Calculated properties

## Sn4TeSSe2, 2D form
PET-OMAD-S (machine-learned potential) results
remark: doubtful: the cell and its end members may not have kept one structure
E_mix (reference: Sn2SSe and Sn2TeSe sheets of the same type): 16.60 meV/atom